DFT results

Within perturbation theory (r²SCAN), rhombohedral Mg<sub>4</sub>Sb<sub>2</sub>Te in R-3m, no. 166 (temperature: 300, bands: hse06, carriers: electrons, doping: 19) is found to have an electronic permittivity, as AMSET was given it of 10.0.
monoclinic Pb<sub>2</sub>HfTiO<sub>6</sub> in P2<sub>1</sub>/c, no. 14 was studied in DFT-r2SCAN, where its volume equals 13.2 Å³/atom.
CaPtO3 in R-3 was studied in DFT-r2SCAN, where its shear modulus equals 51 GPa and its Young's modulus equals 137 GPa.
Within r²SCAN+rVV10, cubic Rb<sub>2</sub>GeBr<sub>6</sub> in Fm-3m, no. 225 is found to have a magnetic moment of 0.00 μB/atom.
trigonal ZnAl<sub>3</sub>ON<sub>3</sub> in P3m1, no. 156 (temperature: 300, grain: 20) was studied in Boltzmann equation in PET-MAD, on a structure that the potential relaxed and DFT didn't, where its mean lattice thermal conductivity at 300 K by the Boltzmann equation in a learned potential equals 64.89 W/(m K), its lattice thermal conductivity in its best direction at 300 K by the Boltzmann equation in a learned potential equals 81.27 W/(m K), its lattice thermal conductivity in its worst direction at 300 K by the Boltzmann equation in a learned potential equals 32.14 W/(m K), its ratio of the best direction's lattice thermal conductivity to the worst's at 300 K by the Boltzmann equation in a learned potential equals 2.53, its mean lattice thermal conductivity with one isotope of each element at 300 K by the Boltzmann equation in a learned potential equals 67.16 W/(m K) and its mean width of the phonons, as a share of their frequency, at 300 K by the Boltzmann equation in a learned potential equals 0.50 %.
cubic BaGe<sub>2</sub>Te<sub>3</sub>Se<sub>2</sub> in Fd-3m, no. 227 (temperature: 300) was studied in r²SCAN+rVV10, where its lattice thermal conductivity along c at 300 K by the Boltzmann equation in r2SCAN equals 0.38 W/(m K).
The (0 0 1) face of tetragonal ZnSb<sub>2</sub> in I-42d, no. 122 was studied in r²SCAN+rVV10, where its surface energy equals 0.50 J/m2.
triclinic Hg<sub>2</sub>CdZnSeS<sub>3</sub> in P1, no. 1 was studied in r²SCAN+rVV10, where its shear modulus equals 18 GPa and its Young's modulus equals 49 GPa.
Within r²SCAN+rVV10, VO2F in Pnma is found to have a density of 3.60 g/cm³, an energy above competing phases of 8 meV/atom and a cohesive energy of 5.54 eV/atom.
Within rev-vdW-DF2, triclinic As<sub>3</sub>Cl<sub>7</sub> in P-1, no. 2 is found to have a magnetic moment of 0.00 μB/atom.
Within DFT-PBEsol, trigonal CaZn<sub>2</sub>Ga<sub>2</sub>Ge<sub>2</sub> in P-3m1, no. 164 is found to have a shear modulus of 40 GPa and a Young's modulus of 98 GPa.
Within r²SCAN+rVV10, rhombohedral Li<sub>3</sub>Ti<sub>4</sub>Pt<sub>4</sub>In<sub>3</sub>Sn in R3m, no. 160 is found to have a calculated band gap of 1.10 eV.